DFT results

| compound | system | functional | remark | result |
|---|---|---|---|---|
| decomposition of adsorbed Co(CH$_{3}$N(CH$_{2}$)CH$_{2}$CH$_{2}$N(CH$_{3}$)CH$_{3}$)Cl$_{2}$ into adsorbed CoCl$_{2}$ and adsorbed CH$_{3}$N(CH$_{2}$)CH$_{2}$CH$_{2}$N(CH$_{3}$)CH$_{3}$ on the Si-terminated (111) surface of CoSi$_{2}$ | - | RPBE//rev-vdW-DF2 | this method puts whole depositions too far uphill | Δ$_{r}$E for separately adsorbed species -0.54 eV |
| (100) surface of copper carrying 5.9 Cl per nm² on the terrace | etch step *CuCl + *Cl → CuCl2(g) (the Cu is an adatom, and takes Cl from the terrace), 1.01 nm² cell | rev-vdW-DF2//r²SCAN+rVV10 | not checked against measurements | energy of reaction to the adsorbed products, desorption energy not included -0.31 eV |
| reaction Rh(hfac)* → Rh* + hfac* on Rh(111) | hfac: hexafluoroacetylacetonate | r²SCAN+rVV10//rev-vdW-DF2 | this method puts whole depositions too far uphill; the slab's lower magnetic state isn't used | Δ$_{r}$E for separately adsorbed species 0.03 eV |
| elementary step *Ti(NH$_{3}$)Cl$_{3}$ → *Ti(HCl)(NH$_{2}$)Cl$_{2}$ on the N/Ti-terminated (100) surface of TiN | - | RPBE//rev-vdW-DF2 | this method puts whole depositions too far uphill | Δ$_{r}$E for separately adsorbed species 1.31 eV |
| the reaction CHCC(O)CHC* → CCHCO* + CHC* on Ir(211) | - | optB88-vdW//rev-vdW-DF2 | not checked against measurements | Δ$_{r}$E for separately adsorbed species -0.62 eV |
| methyl-terminated amorphous SiO$_{2}$ with residual OH (2.8 Si-CH$_{3}$ and 1.4 OH per nm²), a model of SiOCH | reaction O-H* + Ru(EtCp)(dmpd) → O-Ru(EtCp)* + Hdmpd (Ru(EtCp)(dmpd) = (2,4-dimethylpentadienyl)(ethylcyclopentadienyl)ruthenium) at a full inhibitor layer of butylphosphonic acid (bound by BuPO3H2 + OH* → PC4H10O3* + H2O; 0.7 per nm²), 1.45 nm² cell | rev-vdW-DF2//r²SCAN+rVV10 | not checked against measurements; one patch of a glass that a learned potential made; the slab may have a lower form | ΔE$_{r}$ for forming the adsorbed products from the non-interacting reactants 0.48 eV; reaction energy between isolated reactants and isolated products 1.72 eV |
| amorphous Al2O3 | reaction Al-O + HCl → Al-Cl + H-O of one molecule with one Al-O bond, at one 1.77 Å bond picked as typical, with the attacked Al bonded to 5 O, and the leaving O to 3 Al at angles of 130° and 134° to the bond | r²SCAN+rVV10 | this method missed its lab check on reaction energies; a learned potential made the glass; other bonds change too; the search is unsure in glasses with a metal; the molecule falls apart with no barrier; the attacked bond doesn't fully break; counted from a lower form of the glass | overall reaction energy from the free gas molecule and guest-free glass to the product (negative if downhill) 2.12 eV |
| B/P co-doped amorphous silica (3 B and 2 P per 14 Si, Si$_{28}$B$_{6}$P$_{4}$O$_{75}$ supercell) | reaction B-O + HCl → B-Cl + H-O of one molecule with one B-O bond, at one 1.36 Å bond picked as typical, with the attacked B bonded to 3 O, and the leaving O to 1 B and 1 Si at an angle of 137° to the bond | PBE0-D3(BJ) on r²SCAN+rVV10 geometries | the same calculation in r2SCAN+rVV10 missed its lab check on reaction energies; the glass is a bond-switching model; the attacked bond doesn't fully break | overall reaction energy from the free gas molecule and guest-free glass to the product (negative if downhill) 0.34 eV |